Computed values

| formula | system | functional | remark | core-level Zn 2p binding-energy shift (relative to its element's mean in the defect-free film) [eV] |
|---|---|---|---|---|
| amorphous Ga-Zn oxide (Ga:Zn = 1:1) | Zn atom (with a share of the trapped electrons; neighbours O at 1.96, 2.01 and 2.13 Å; nearest metal Zn at 2.41 Å; 2.05 Å from the defect) at an O vacancy with one H 2.2 Å away (charge -1; as H on metal; the missing O was bonded to 1 Ga and 3 Zn; the metals nearest to the vacant site are Zn at 1.5 Å, Zn at 1.9 Å, Zn at 2.1 Å, Ga at 2.3 Å and Ga at 3.4 Å) | HSE06 ΔSCF on r2SCAN geometries | not checked against measurements; a learned potential made the glass; the structure isn't a minimum in HSE06; metals trap two of the electrons; without the cell's charged background, about 0.2 eV higher per unit of positive charge | -0.23 |
| amorphous In-Zn oxide (In:Zn = 1:2) | Zn atom (with a share of the trapped electrons; neighbours O at 1.98, 2.03 and 2.04 Å; nearest metal Zn at 2.35 Å; 2.24 Å from the defect) at interstitial H (charge -1; as a hydroxyl; nearest metals Zn at 2.2 Å, In at 2.5 Å, Zn at 2.5 Å, Zn at 2.6 Å and Zn at 2.7 Å) | HSE06 ΔSCF on r2SCAN geometries | not checked against measurements; a learned potential made the glass; it may ionize in a larger cell; metals trap two of the electrons, and in HSE06 such forms are almost never as stable as charge +1; includes a lasting rearrangement of the glass; without the cell's charged background, about 0.2 eV higher per unit of positive charge | -0.24 |